Calculated properties

We ran PBEsol on indium replacing iridium at the pure edge (1/2)⟨110⟩ dislocation in Ir (iridium) (space group Fm-3m, No. 225) (slip vector 1/2⟨110⟩ on (111), line sense along ⟨112⟩, one defect per 9.4 Å of dislocation length) and found that its In nearest-neighbour distance at the dislocation core is 2.67 Å, its Loewdin partial charge of the indium atom at the dislocation core is -0.72 e, its lowest-energy site to core center distance is 3.4 Å and its percentage excess in Voronoi volume at its preferred site in the pristine core is 8.3 %.